Computed values

r2SCAN+rVV10 run on rutile TiO2 with 2 Ga_Ti and 1 V_O per 8-f.u. cell, coherent epitaxial (101) film on MoO2, most stable of the arrangements tested, P1 structure, in the ideal rutile frame (remark: not checked against measurements; for one orientation of the dopants; undoped rutile TiO2 comes out much too soft; includes local shifts around the defects) finished: mean Ti polar displacement ⟨u_a⟩ = 0.085 Å, mean Ti polar displacement along the b axis = 0.039 Å, mean polar displacement Δ_Ti along c = 0.082 Å, formal-charge ionic polarization = 13.7 μC/cm²
GGA-PBEsol run on rutile TiO2, (100) film clamped to the lattice of RhO2, space group Pnn2, the ideal rutile cell's axes (remark: not checked against measurements; undoped rutile TiO2 comes out much too soft) finished: mean Ti polar displacement ⟨u_a⟩ = 0.000 Å, mean Ti polar displacement along the b axis = 0.000 Å, mean polar displacement Δ_Ti along c = 0.170 Å
DFT-LDA run on rutile-phase TiO2 containing 1 Al in place of Ti and 1 F in place of O per 8 formula units, coherent epitaxial (101) film on IrO2, most stable of the arrangements tested, P1 structure, in the ideal rutile frame (remark: not checked against measurements; for one orientation of the dopants; undoped rutile TiO2 comes out much too soft; includes local shifts around the defects) finished: mean Ti polar displacement ⟨u_a⟩ = 0.004 Å, mean Ti polar displacement along the b axis = 0.007 Å, mean polar displacement Δ_Ti along c = 0.051 Å, formal-charge ionic polarization = 8.7 μC/cm²
r2SCAN+rVV10 run on rutile TiO2 with 2 Al for Ti and 1 O vacancy in 16 formula units, lowest arrangement found, (100) film at 0% biaxial strain, space group Fmm2, the ideal rutile cell's axes (remark: not checked against measurements; functionals give different space groups; undoped rutile TiO2 comes out much too soft; includes local shifts around the defects) finished: mean Ti polar displacement ⟨u_a⟩ = 0.034 Å, mean Ti polar displacement along the b axis = 0.034 Å, mean polar displacement Δ_Ti along c = 0.000 Å
r2SCAN+rVV10 run on TiO2 in the rutile structure with Te occupying 1 of the Ti sites in 16 formula units, stress-free, space group Fmm2, the ideal rutile cell's axes a ≤ b (remark: not checked against measurements; functionals disagree on how polar it is; its symmetry isn't settled; undoped rutile TiO2 comes out much too soft; includes local shifts around the defects) finished: mean Ti polar displacement ⟨u_a⟩ = 0.010 Å, mean Ti polar displacement along the b axis = 0.010 Å, mean polar displacement Δ_Ti along c = 0.000 Å
r2SCAN+rVV10 run on rutile TiO2 with 1 Mg_Ti and 1 V_O per 8-f.u. cell, most stable candidate in the search, +2% biaxially strained (001) layer with Cm symmetry, rutile prototype axes with b ≥ a (remark: not checked against measurements; functionals disagree on whether it's polar; undoped rutile TiO2 comes out much too soft; includes local shifts around the defects) finished: mean Ti polar displacement ⟨u_a⟩ = 0.009 Å, mean Ti polar displacement along the b axis = 0.009 Å, mean polar displacement Δ_Ti along c = 0.080 Å
DFT-LDA run on anatase TiO2:Lu (2 Lu replacing Ti, 1 O vacancy, 16-formula-unit cell), lowest-energy configuration found, zero stress, space group Pm, axes of the ideal anatase cell with a ≤ b (remark: not checked against measurements; functionals disagree on whether it's polar; includes local shifts around the defects) finished: mean Ti polar displacement ⟨u_a⟩ = 0.000 Å, mean Ti polar displacement along the b axis = 0.008 Å, mean polar displacement Δ_Ti along c = 0.004 Å
r2SCAN+rVV10 run on anatase TiO2:Ga,Sb (2 Ga and 2 Sb at Ti sites, 8-formula-unit cell), most stable of the configurations tested, unstressed, P2 space group, axes in the ideal anatase setting with a ≤ b (remark: not checked against measurements; includes local shifts around the defects) finished: mean Ti polar displacement ⟨u_a⟩ = 0.033 Å, mean Ti polar displacement along the b axis = 0.033 Å, mean polar displacement Δ_Ti along c = 0.000 Å, formal-charge ionic polarization = 2.3 μC/cm²